Calculated properties

gaseous Ag(MeCp), name: (methylcyclopentadienyl)silver by r2SCAN-D4//ωB97X-D3(BJ) (remark: not checked against measurements) → adiabatic ionization energy 6.85 eV
gaseous CoCp(CO)(CNMe), name: carbonyl(cyclopentadienyl)(methyl isocyanide)cobalt by B2GP-PLYP-D3(BJ)//ωB97X-D3(BJ) (remark: not checked against measurements; the double hybrid and the other functionals disagree) → adiabatic ionization energy 7.20 eV, adiabatic electron affinity -1.94 eV
gaseous CrO2H(NMe2), name: (dimethylamido)hydridodioxochromium by ωB97M-V//ωB97X-D3(BJ) (remark: not checked against measurements; unsure, as CCSD(T) disagrees; the double hybrid and the other functionals disagree; spin-contaminated) → adiabatic ionization energy (the cation is rearranged) 6.57 eV
gaseous Se(tBu)2, name: bis(tert-butyl)selenium by CCSD(T)//ωB97X-D3(BJ) (remark: not checked against measurements) → adiabatic ionization energy 7.76 eV
gaseous Ga(NHMe)3, name: tris(methylamido)gallium by CCSD(T)//ωB97X-D3(BJ) (remark: not checked against measurements) → adiabatic ionization energy 7.97 eV
gaseous TiCl3(thf), name: trichloro(tetrahydrofuran)titanium by ωB97M-V//ωB97X-D3(BJ) (remark: not checked against measurements) → adiabatic ionization energy 7.23 eV
gaseous MoCp(NH2)2, name: diamido(cyclopentadienyl)molybdenum by CCSD(T)//ωB97X-D3(BJ) (remark: not checked against measurements; a ground state's spin is unsure) → adiabatic ionization energy 5.89 eV, vertical electron affinity 0.35 eV, adiabatic electron affinity 0.55 eV, anion vertical detachment energy 0.55 eV
gaseous MnCp(CO)2(NCMe), name: (acetonitrile)dicarbonyl(cyclopentadienyl)manganese by r2SCAN-D4//ωB97X-D3(BJ) (remark: not checked against measurements; the double hybrid and the other functionals disagree) → adiabatic ionization energy 6.43 eV
gaseous GaCl2(NC4H8), name: dichloro(pyrrolidino)gallium by CCSD(T)//ωB97X-D3(BJ) (remark: not checked against measurements) → adiabatic ionization energy 8.18 eV, adiabatic electron affinity 1.15 eV, anion vertical detachment energy 2.29 eV
gaseous BMe(CH2SiMe3), name: methyl(trimethylsilylmethyl)boron by ωB97M-V//ωB97X-D3(BJ) (remark: not checked against measurements) → adiabatic ionization energy 5.30 eV
gaseous Ir(vtms)(CO), name: carbonyl(vinyltrimethylsilane)iridium by ωB97M-V//ωB97X-D3(BJ) (remark: not checked against measurements) → adiabatic ionization energy (the cation is rearranged) 6.74 eV
gaseous Ni(OH)(hfac), name: (hexafluoroacetylacetonato)(hydroxo)nickel by ωB97M-V//ωB97X-D3(BJ) (remark: not checked against measurements; a ground state's spin is unsure; spin-contaminated) → adiabatic ionization energy 9.72 eV